Computed values

| Crystal | Case | Method | Bader charge of the reacting Ru atom at the transition state [e] | Bader charge of the reacting Si atom at the transition state [e] | Bader charge of the reacting C atom at the transition state [e] |
|---|---|---|---|---|---|
| bare Ru(0001) slab | reaction 2 SiC4H11O3* → SiC4H12O3* + C4H9 + SiHO3* at a full inhibitor layer of butyltrihydroxysilane (bound by Si(nBu)(OH)3 → SiC4H11O3* + ½ H2; 5.1 per nm²), simulation cell cross-section 1.57 nm² | r2SCAN+rVV10 | 0.10 | 2.88 | -0.15 |